DFT results

compound & system & theory & remark & result \\
\hline
Al vacancy near the interface of a SiO$_{2}$ layer on the polar faces of Al$_{0.25}$Ga$_{0.75}$N & 5.9 Å into the Al0.25Ga0.75N from interface 1, the metal face, (0001), of Al0.25Ga0.75N against SiO2, at a site bonded to 4 N & DFT-HSE06 & one site in one model; the defect moves or rebonds away from this site; this method missed its lab check & isotropic N-14 hyperfine coupling constant of the atom with the largest spin density, charge state +4 28.5 MHz \\
nitrogen substituting for oxygen near the interface of amorphous Al$_{2}$O$_{3}$ on amorphous InGaZnO$_{4}$ & 1.4 Å into the amorphous Al2O3 from interface 2, at a site bonded to 3 Al & DFT-HSE06 & one site in one model; this method missed its lab check & isotropic N-14 hyperfine coupling constant of the atom with the largest spin density, charge state +2 33.0 MHz \\
Ga vacancy near the interface of coherently strained Al$_{0.5}$Ga$_{0.5}$N on GaN(0001) & 1.6 Å into the GaN from interface 2, the N face, (000-1), of GaN against Al0.5Ga0.5N, at a site bonded to 4 N & DFT-HSE06 & one site in one model; this method missed its lab check & isotropic N-14 hyperfine coupling constant of the atom with the largest spin density, charge state -1 18.9 MHz \\
substitutional nitrogen (N_O) with additional hydrogen near the a-SiO$_{2}$/a-InGaZnO$_{4}$ heterointerface & 3.0 Å into the amorphous InGaZnO4 from interface 1 & DFT-HSE06 & one site in one model; the passivant doesn't stay bonded at the defect; this method missed its lab check & isotropic N-14 hyperfine coupling constant of the atom with the largest spin density, charge state +5 50.3 MHz \\
an O vacancy with added N near the interface of amorphous La2O3 on amorphous SiO2 & 1.8 Å into the amorphous La2O3 from interface 1 & DFT-HSE06 & one site in one model; this method missed its lab check & isotropic N-14 hyperfine coupling constant of the atom with the largest spin density, charge state +2 23.6 MHz \\
V_Ga near the interface of Al$_{2}$SiO$_{5}$ with the (0001) face of GaN & 0.8 Å into the GaN from interface 1, the Ga face, (0001), of GaN against Al2SiO5, at a site bonded to 3 N + 1 O & DFT-HSE06 & one site in one model; this method missed its lab check & isotropic N-14 hyperfine coupling constant of the atom with the largest spin density, charge state -1 17.9 MHz \\
Ga-site vacancy with H added, near the interface of pseudomorphic Al$_{0.25}$Ga$_{0.75}$N on GaN(0001) & 4.2 Å into the Al0.25Ga0.75N from interface 1, the Ga face, (0001), of GaN against Al0.25Ga0.75N & DFT-HSE06 & one site in one model; this method missed its lab check & isotropic N-14 hyperfine coupling constant of the atom with the largest spin density, charge state 0 16.0 MHz \\
an N dangling bond (backed by three Ga) with added F near the interface of Si3N4 on the polar faces of Al0.25Ga0.75N & 1.0 Å into the Al0.25Ga0.75N from interface 2, the N face, (000-1), of Al0.25Ga0.75N against Si3N4 & DFT-HSE06 & one site in one model; the passivant doesn't stay bonded at the defect; the defect moves or rebonds away from this site; its depth differs with its charge; this method missed its lab check & isotropic N-14 hyperfine coupling constant of the atom with the largest spin density, charge state -1 40.9 MHz \\
O vacancy with added N near the interface of nitrided SiO2 on the polar faces of 4H-SiC & 0.9 Å into the amorphous SiO2 from interface 1, the Si face, (0001), of 4H-SiC against nitrided SiO2 & DFT-HSE06 & one site in one model; this method missed its lab check & isotropic N-14 hyperfine coupling constant of the atom with the largest spin density, charge state 0 21.9 MHz \\
oxygen vacancy with added NH near the interface of monoclinic HfO$_{2}$(001) on amorphous SiO$_{2}$ & 2.0 Å into the amorphous SiO2 from interface 1 & DFT-HSE06 & one site in one model; this method missed its lab check & isotropic N-14 hyperfine coupling constant of the atom with the largest spin density, charge state +3 22.9 MHz \\
nitrogen on the oxygen site near the Al$_{2}$O$_{3}$/Al$_{0.25}$Ga$_{0.75}$N(0001) interface & 0.7 Å into the amorphous Al2O3 from interface 1, the Ga face, (0001), of Al0.25Ga0.75N against Al2O3, at a site bonded to 2 Al + 1 Ga & DFT-HSE06 & one site in one model; this method missed its lab check & isotropic N-14 hyperfine coupling constant of the atom with the largest spin density, charge state +2 28.8 MHz \\
interstitial N near the interface of HfO2/SiO2 on Si(001) (model 2) & 0.3 Å into the amorphous SiO2 from interface 3, the second interface of SiO2 with HfO2, bonded to 1 Hf + 1 O + 1 Si at charge 0, bonded to 1 O + 2 Si at charge -1 & DFT-HSE06 & one site in one model; this method missed its lab check & isotropic N-14 hyperfine coupling constant of the atom with the largest spin density, charge state 0 27.8 MHz \\
Ga on Si's site near the interface of SiO2 on Si3N4 & 1.1 Å into the amorphous SiO2 from interface 2, at a site bonded to 1 N + 3 O & DFT-HSE06 & one site in one model; this method missed its lab check & isotropic N-14 hyperfine coupling constant of the atom with the largest spin density, charge state 0 24.5 MHz \\
O vacancy with 2 N in place of 2 O beside it near the interface of amorphous HfO$_{2}$ on amorphous In$_{3}$GaZn$_{2}$O$_{8}$ & 0.5 Å into the amorphous In3GaZn2O8 from interface 1 & DFT-HSE06 & one site in one model; involves a charge at which two N have bonded as N2 or its anion; the defect moves or rebonds away from this site; this method missed its lab check & isotropic N-14 hyperfine coupling constant of the atom with the largest spin density, charge state +5 21.5 MHz \\